PBEsol on rescaled r²SCAN geometries run on Au (Fm-3m), free-standing 0.73 nm thick (110) film, 5 atomic layers, 300 K, current along [001] (remark: not checked against measurements) finished: ballistic conductance per unit width G/W = 7.18 G₀/nm, Sharvin conductance per unit area = 0.771 ×10¹⁵ S/m², (G_bal/A)/(G_bal/A)_bulk = 0.873, ratio of electrical conductivity to that of the bulk for a common constant relaxation time = 0.735
PBEsol on rescaled r²SCAN geometries run on Mo (Im-3m, No. 229), free-standing (100) slab, 0.63 nm thick,, 4 atomic layers, with 10.1 Cl atoms/nm² adsorbed in an ordered layer on the top face, 300 K, current along [001] (remark: not checked against measurements; the adsorbed atoms are so close that they probably repel and overlap) finished: ballistic conductance per unit width for a Fermi level shift of -0.2 eV = 8.35 G₀/nm, ballistic conductance per unit width for a Fermi level shift of -0.1 eV = 6.58 G₀/nm, ballistic conductance per unit width for a Fermi level shift of +0.1 eV = 6.30 G₀/nm, ballistic conductance per unit width for a Fermi level shift of +0.2 eV = 7.18 G₀/nm
PBEsol on rescaled r²SCAN geometries run on Al2Cu (I4/mcm, No. 140), free-standing (110) slab, 1.84 nm thick,, 17 atomic layers, both faces Al-terminated and cut 1.35 Å above the next Al layer, with 4.9 O atoms/nm² adsorbed in an ordered layer on the top face, 300 K, current along [001] (remark: not checked against measurements) finished: ballistic conductance per unit width for a Fermi level shift of -0.2 eV = 15.3 G₀/nm, ballistic conductance per unit width for a Fermi level shift of -0.1 eV = 15.0 G₀/nm, ballistic conductance per unit width for a Fermi level shift of +0.1 eV = 15.6 G₀/nm, ballistic conductance per unit width for a Fermi level shift of +0.2 eV = 15.8 G₀/nm
PBEsol on rescaled r²SCAN geometries run on Cu (Fm-3m, No. 225), free-standing (111) slab, 0.62 nm thick,, 3 atomic layers, with 9 F atoms/nm² adsorbed in an ordered layer on the top face, 300 K, current along [10-1] (remark: not checked against measurements) finished: ballistic conductance per unit width for a Fermi level shift of -0.2 eV = 6.03 G₀/nm, ballistic conductance per unit width for a Fermi level shift of -0.1 eV = 6.17 G₀/nm, ballistic conductance per unit width for a Fermi level shift of +0.1 eV = 6.28 G₀/nm, ballistic conductance per unit width for a Fermi level shift of +0.2 eV = 6.17 G₀/nm